Computed values

- Ti impurity at the fcc-Cu Σ13(431)[-111] STGB, solute concentration at the boundary of 1 atom/0.98 nm²: DFT (PBEsol) (remark: the same calculation in r2SCAN missed its lab check) impurity segregation energy from substitutional solution in bulk copper, energetically most favourable site (negative if bound) -0.64 eV